DFT results

formula & case & theory & remark & initial-state O 1s binding-energy shift (relative to its element's mean in the defect-free film) [eV] & initial-state O 1s binding-energy shift (relative to the same atom without the defect) [eV] \\
\hline
amorphous-phase InGaZnO₄ & O atom (bonded to 1 Ga and 3 Zn; 3.55 Å from the defect) at an O vacancy (charge 0; the missing O was bonded to 1 In, 1 Ga and 1 Zn; nearest metals In at 1.6 Å, Ga at 1.6 Å, Zn at 2.7 Å, Zn at 3.1 Å and Ga at 3.4 Å) & r²SCAN & not checked against measurements; a learned potential made the glass; with the core hole its sign may differ & 0.18 & -0.07 \\
amorphous In-Ga-Zn oxide (In:Ga:Zn = 2:1:1) & O atom (bonded to 3 In and 1 Ga; 2.74 Å from the defect) at an O vacancy holding two H (charge 0; as two H on metals; the missing O was bonded to 3 In and 1 Zn; nearest metals In at 2.0 Å, In at 2.2 Å, In at 2.3 Å, Zn at 3.1 Å and Ga at 3.6 Å) & r²SCAN & not checked against measurements; a learned potential made the glass; with the core hole its sign may differ & 0.48 & 0.14 \\
amorphous mixed oxide of indium, gallium and zinc in the atomic proportions 1:2:1 & O atom (bonded to 1 In and 2 Ga; 3.53 Å from the defect) at an O vacancy (charge 0; the missing O was bonded to 1 Ga and 3 Zn; nearest metals Zn at 1.5 Å, Zn at 1.6 Å, Zn at 1.6 Å, Ga at 2.7 Å and In at 3.5 Å) & r²SCAN & not checked against measurements; a learned potential made the glass; with the core hole its sign may differ & -0.83 & 0.01 \\
amorphous In-Ga-Zn oxide (In:Ga:Zn = 1:3:6) & O atom (bonded to 1 Ga and 2 Zn; 1.71 Å from the defect) at interstitial H (charge +1; as a hydroxyl; nearest metals Zn at 2.4 Å, Ga at 2.4 Å, Ga at 2.5 Å, Ga at 2.5 Å and Zn at 2.6 Å) & r²SCAN & not checked against measurements; a learned potential made the glass; includes a lasting rearrangement of the glass; without the cell's charged background, about 0.2 eV higher per unit of positive charge; with the core hole its sign may differ & 0.44 & 0.10 \\
amorphous mixed oxide of indium, gallium and zinc in the atomic proportions 10:1:1 & O atom (bonded to 4 In; to 3 In without the defect; 3.56 Å from the defect) at interstitial H (charge -1; as H on metal; nearest metals In at 1.8 Å, In at 1.8 Å, In at 3.2 Å, In at 3.3 Å and In at 3.5 Å) & r²SCAN & not checked against measurements; a learned potential made the glass; usually not the lowest form at this charge; includes a lasting rearrangement of the glass; without the cell's charged background, about 0.2 eV higher per unit of positive charge; with the core hole its sign may differ & -0.42 & 0.10 \\
amorphous mixed oxide of indium, gallium and zinc in the atomic proportions 1:3:2 & O atom (bonded to 2 Ga and 1 Zn; 2.56 Å from the defect) at an O vacancy holding two H (charge +2; as one H on metal and a hydroxyl; the missing O was bonded to 2 In, 1 Ga and 1 Zn; nearest metals Ga at 1.7 Å, In at 2.2 Å, Zn at 2.6 Å, In at 2.7 Å and Ga at 3.7 Å) & r²SCAN & not checked against measurements; a learned potential made the glass; without the cell's charged background, about 0.2 eV higher per unit of positive charge; with the core hole its sign may differ & -0.15 & 0.23 \\
amorphous In-Ga-Zn oxide (In:Ga:Zn = 4:2:3) & O atom (neighbours Ga at 1.90 Å (which has 3 O), In at 2.07 Å (5 O), In at 2.33 Å (6 O), In at 2.40 Å (5 O); 2.42 Å from the defect) at an O vacancy (charge 0; the missing O was bonded to 2 In and 1 Ga; nearest metals Ga at 1.6 Å, In at 1.8 Å, In at 1.9 Å, In at 3.1 Å and Ga at 3.3 Å) & r²SCAN & not checked against measurements; a learned potential made the glass; with the core hole its sign may differ & 0.46 & 0.20 \\
amorphous mixed oxide of indium, gallium and zinc in the atomic proportions 2:2:1 & O atom (bonded to 2 Ga and 1 Zn; to 1 In, 2 Ga and 1 Zn without the defect; 3.99 Å from the defect) at interstitial H (charge +1; as a hydroxyl; nearest metals Ga at 2.2 Å, Ga at 2.5 Å, Ga at 2.7 Å, In at 2.8 Å and Ga at 3.3 Å) & r²SCAN & not checked against measurements; a learned potential made the glass; without the cell's charged background, about 0.2 eV higher per unit of positive charge; with the core hole its sign may differ & -0.15 & -0.08 \\